{"formula": "LaY3O6", "sg": "R3", "case": "neutral La vacancy, 70-atom cell", "xc": "DFT-HSE06", "theoretical widest gap near the Fermi level [eV]": 3.719, "theoretical gap between filled and empty levels [eV]": 1.937, "net spin moment of the cell [μB]": 3, "largest spin moment on one atom [μB]": 0.736}
{"formula": "LiNbO2", "sg": "P63/mmc", "case": "Fe substituting for Nb, 1 in 8", "xc": "HSE12s", "theoretical widest gap near the Fermi level [eV]": 0.299, "theoretical gap between filled and empty levels [eV]": 0.000, "net spin moment of the cell [μB]": 3, "largest spin moment on one atom [μB]": 3.611}
{"formula": "Be2SeTe", "sg": "I-42d", "case": "S substituting for Se, 1 in 16", "xc": "DFT-HSE06", "theoretical widest gap near the Fermi level [eV]": 2.913, "theoretical gap between filled and empty levels [eV]": 2.913}
{"formula": "As2Se3", "sg": "C2/m", "case": "C substituting for As (3-fold site), 1 in 12", "xc": "DFT-HSE06", "theoretical widest gap near the Fermi level [eV]": 0.427, "theoretical gap between filled and empty levels [eV]": 0.000, "experimental value": "undoped As2Se3 (amorphous): optical gap 1.73 eV (300 K, bulk glass)"}
{"formula": "SiSe2", "sg": "#72", "case": "substitutional Sn impurity at the Si site, dopant: Sn, 25%", "xc": "HISS+SOC", "theoretical widest gap near the Fermi level [eV]": 2.972, "theoretical gap between filled and empty levels [eV]": 2.972, "experimental value": "undoped SiSe2 (phase not stated): band gap 2.4 eV"}
{"formula": "Mg2Zn3SSe4", "sg": "#160", "case": "substitutional Cd impurity at the Mg site (site 2 of 2), 1 out of 8", "xc": "HSEsol", "theoretical widest gap near the Fermi level [eV]": 2.495, "theoretical gap between filled and empty levels [eV]": 2.495}
{"formula": "CsHg2InTe4", "sg": "I222", "case": "neutral Cs vacancy, 32-atom cell", "xc": "DFT-r2SCAN", "theoretical widest gap near the Fermi level [eV]": 1.644, "theoretical gap between filled and empty levels [eV]": 0.000}
{"formula": "Mg2Cd4SSe5", "sg": "#6", "xc": "DFT-HSE06", "theoretical widest gap near the Fermi level [eV]": 2.093, "theoretical gap between filled and empty levels [eV]": 2.093}
{"formula": "akimotoite (MgSiO3)", "case": "substitutional Hf impurity at the Mg site, 1 out of 14", "xc": "DFT-r2SCAN", "theoretical widest gap near the Fermi level [eV]": 6.121, "theoretical gap between filled and empty levels [eV]": 0.484, "experimental value": "undoped MgSiO3 (enstatite, Pbca): band gap 8.8 eV (300 K, normal-incidence specular reflectance)"}
{"formula": "AgAuS", "sg": "#11", "case": "neutral S vacancy, supercell size: 36 atoms", "xc": "B1WC", "theoretical widest gap near the Fermi level [eV]": 1.578, "theoretical gap between filled and empty levels [eV]": 1.578}
{"formula": "Ca2SCl2", "sg": "#166", "case": "substitutional O impurity at the S site, 1 out of 7", "xc": "HSE06+D3(BJ)", "theoretical widest gap near the Fermi level [eV]": 4.973, "theoretical gap between filled and empty levels [eV]": 4.973}
{"formula": "SnSi7Ge8", "sg": "#25", "xc": "DFT-HSE06", "theoretical widest gap near the Fermi level [eV]": 0.859, "theoretical gap between filled and empty levels [eV]": 0.859}